Ba3P4 [Cc]
functional: r²SCAN
lattice parameter a: 6.216 Å
b lattice parameter: 18.32 Å
length of lattice vector c: 8.091 Å

HfBe5 [P6/mmm]
functional: r²SCAN
stiffness matrix element C33: 298.3 GPa
stiffness matrix element C44: 175.2 GPa
ν_H: 0.133
speed of sound (longitudinal, polycrystalline): 7.096 km/s
transverse sound velocity v_t of the polycrystalline aggregate: 4.616 km/s
θ_D from elastic constants: 696.7 K